Calculated properties

formula	system	theory	remark	shortest Hf–O bond [Å]	maximum Hf–O bond length [Å]	surface–adsorbate Hf–O bond length [Å]
non-crystalline HfO$_{2}$ carrying 6.7 OH per nm² of surface	surface Hf atom (bonded to 6 O, and to O of the adsorbate; 3.3 Å below the adsorbate-free surface's top heavy atom) beside intact adsorbed tBuOH, coverage 0.84 per nm²	r2SCAN+rVV10	one small patch, and a learned potential made the glass	2.00	2.26	2.36